DFT results

ωB97M-V with measured sublimation enthalpies and rev-vdW-DF2's formation energy of the solid run on reaction 5 Mo(N(CH3)2)4(g) + Si3H8(g) → Mo5Si3(s) + 14 HN(CH3)2(g) + 6 CH3NCH2(g) (remark: this method missed its lab check) finished: change in enthalpy on reaction, ΔH, at 298 K = -9.58 eV
B3LYP-D4/C-PCM run on the fourth intermediate in the aqueous cleavage of the Si-N bond of SiF3-NHSi(OH)3 (a cluster model of silicon nitride) by water (helped by H3PO4), 3 further explicit waters, etchant at 1 mol/L, associative path; at this point: adduct finished: silicon–nitrogen separation along the bond to the leaving group = 1.995 angstrom